When V$_{3}$Ta$_{2}$NbC$_{6}$ in #99 is calculated with DFT-HSE06, the calculated energy band gap is 0.00 eV.

When Sr$_{2}$ZnTe$_{2}$F$_{2}$ in #115 (+3.6% (100) biaxial strain, out-of-plane dimension fixed) is calculated with DFT-r2SCAN, the lowest zone-center optical phonon frequency (negative if imaginary) is 56.33 cm⁻¹, the mean high-frequency relative permittivity is 5.122 and the long-wavelength refractive index n$_{∞}$ averaged over polarisation directions is 2.263.

We ran DFT-PBEsol on TiTa2C2 in Immm and found that its v$_{L}$ (polycrystal) is 5.899 km s⁻¹, its isotropic aggregate V$_{S}$ is 3.321 km s⁻¹ and its θ$_{D}$ from the mean sound velocity is 474.2 K.

We ran DFT-r2SCAN on GaAl3AsSb3 in R3m (-1.5% uniaxial strain along [1-100]) and found that its ⟨ε$_{⊥}$⟩ is 0.362 %.

When PdSn in P63/mmc is calculated with DFT-r2SCAN, the D$_{calc}$ is 9.292 g cm⁻³, the average nearest-neighbor distance ⟨d$_{NN}$⟩ is 2.739 Å, the a is 4.091 Å, the c-axis length is 5.553 Å and the average of the 6 shortest interatomic distances from the Pd site is 2.739 Å.

We ran N12-SX on CsZnAs in #129 and found that its calculated energy band gap is 0.41 eV.

When orthorhombic CaZn3SeTeS2 in Pmm2, #25 is calculated with DFT-HSE06, the calculated E$_{g}$ (direct) is 2.001 eV, the Hill shear modulus is 17.43 GPa, the Hill-averaged Young's modulus is 47.20 GPa, the Poisson's ratio (Voigt–Reuss–Hill average) is 0.354, the v$_{L}$ (polycrystal) is 4.329 km s⁻¹ and the isotropic aggregate V$_{S}$ is 2.056 km s⁻¹.

When Pb3Hg2Se3Te2 in Cm is calculated with HISS+SOC (remark: doubtful: it relaxed to a cell whose proportions differ from the given one's by over 8%), the calculated energy band gap is 0.92 eV.